1. ZrSiO in P4/nmm: r²SCAN net moment 0.00 μB per atom
2. Ca7Mg2Sb2Te6 in P-3m1: HSE theoretical least direct gap 2.54 eV, theoretical band gap with spin-orbit coupling 1.63 eV
3. Fe4Ir3Al in P21/m: r²SCAN density 13.07 g/cm³, energy above competing phases 16 meV/atom, cohesive energy 5.83 eV/atom, states at Fermi level 0.21 per eV per atom
4. AcO in P-3m1: r2SCAN+rVV10 energy of formation -3.02 eV per atom
5. Sc5SiTe5 in C2/m: r2SCAN+rVV10 net moment 0.00 μB per atom
6. TiV2Tc3 in P4/mmm: r²SCAN volume 14.0 Å³ per atom
7. RhPd3In3Ga in P4/nmm: r²SCAN density 10.55 g/cm³, energy above competing phases 64 meV/atom, cohesive energy 4.02 eV/atom, states at Fermi level 0.43 per eV per atom
8. YScS3 in Pnma: evGW0 theoretical band gap 3.47 eV
9. TiSi2O6 in C2/c: HSE theoretical band gap 5.23 eV
10. ScReIr6 in Fm-3m: r²SCAN shear modulus 206 GPa, Young's modulus 511 GPa
11. (001) KNi10Ge5 surface in P4/mmm, nonmagnetic calculation: RPBE surface energy 0.25 J/m²
12. Lu3Pd4 in R-3, (3-2-12) surface: r2SCAN+rVV10 work function 3.77 eV
13. Y12MgCo35B24 in Cmmm: r²SCAN (remark: the magnetic order is undecided) largest atomic moment 0.79 μB, magnetisation 0.06 T, size of the spin polarisation at Fermi level 11 %
14. CoCrO3 in R-3: HSE energy of formation -1.80 eV per atom
15. BaAc2GeSe2 in Pmma: r2SCAN+rVV10 bulk modulus 52 GPa
16. (001) ScPt5Si surface in P4/mmm: GGA-PBEsol surface energy 2.10 J/m²
17. Yb(OH)Cl in P63mc: r2SCAN+rVV10 shear modulus 25 GPa, Young's modulus 64 GPa
18. FeB2 in P63/mmc: r²SCAN net moment 0.00 μB per atom
19. BeGa2SiN4 in Pc: r²SCAN volume 9.7 Å³ per atom
20. (0001) Pd6In2B surface in P63mc: GGA-PBEsol surface energy 1.34 J/m²
21. FeSi-type ruthenium monosilicide in P213: r²SCAN density 8.24 g/cm³, energy above competing phases -77 meV/atom, cohesive energy 6.14 eV/atom [observed: density 8.3 g/cm³ (cubic, T^4)]
22. Ba2Nb7O10 in I4/mmm: a learned potential, on slabs that it relaxed and DFT didn't mean surface energy of the equilibrium shape, from slabs that a learned potential relaxed and DFT didn't 1.20 J/m², share of the equilibrium shape on its main form of face, from slabs that a learned potential relaxed and DFT didn't 52 %, flatness of the equilibrium shape, from slabs that a learned potential relaxed and DFT didn't 2.04, elongation of the equilibrium shape, from slabs that a learned potential relaxed and DFT didn't 1, sphericity of the equilibrium shape, from slabs that a learned potential relaxed and DFT didn't 0.79
23. MoOsBe in Ima2: r²SCAN volume 12.2 Å³ per atom
24. MoTe15O48 in R-3: r2SCANh net moment 0.00 μB per atom